crystal  symmetry  case  theory  remark  result
4H-SiC  P6$_{3}$mc, hexagonal  complex formed by a F dopant on a C site and a N dopant on a C site  DFT (r2SCAN)  F_C–N_C(+4) may not be converged  metastable trap level E$_{t}$ − E$_{v}$ (4+/3+) 0.37 eV
Cd(HF)(AsF6)2  P21/c  interstitial H, in the growth that favours it most  r²SCAN with HSE06 band edges  -  defect formation energy ΔH$_{D}$,q (q = +1, E$_{F}$ = E$_{V}$) -3.60 eV; defect formation energy ΔH$_{D}$,q (q = 0, E$_{F}$ = E$_{V}$) 1.47 eV; defect formation energy ΔH$_{D}$,q (q = -1, E$_{F}$ = E$_{V}$) 5.96 eV